First-principles data

compound; symmetry; case; theory; result
Mo2 O8 Zr1; C2/m, monoclinic; holes; r2SCAN+SOC; "Seebeck coefficient at 600 K (doping 1e+18 per cm³) 779 μV/K; Seebeck coefficient at 600 K (doping 1e+19 per cm³) 581 μV/K; Seebeck coefficient at 600 K (doping 1e+20 per cm³) 384 μV/K; Seebeck coefficient at 600 K (doping 1e+21 per cm³) 194 μV/K"
Ag1 O8 S2 Sb1; R3̄, rhombohedral; holes; r2SCAN+SOC; "Seebeck coefficient at 600 K (doping 1e+18 per cm³) 826 μV/K; Seebeck coefficient at 600 K (doping 1e+19 per cm³) 627 μV/K; Seebeck coefficient at 600 K (doping 1e+20 per cm³) 428 μV/K; Seebeck coefficient at 600 K (doping 1e+21 per cm³) 226 μV/K"
K3Y(BO3)2; Pnnm; electrons; r2SCAN+SOC; "Seebeck coefficient at 600 K (doping 1e+18 per cm³) -513 μV/K; Seebeck coefficient at 600 K (doping 1e+19 per cm³) -317 μV/K; Seebeck coefficient at 600 K (doping 1e+20 per cm³) -139 μV/K"
Hf2TeS6; C2/m; electrons; r2SCAN+SOC; "Seebeck coefficient at 600 K (doping 1e+18 per cm³) -588 μV/K; Seebeck coefficient at 600 K (doping 1e+19 per cm³) -390 μV/K; Seebeck coefficient at 600 K (doping 1e+20 per cm³) -196 μV/K; Seebeck coefficient at 600 K (doping 1e+21 per cm³) -79 μV/K"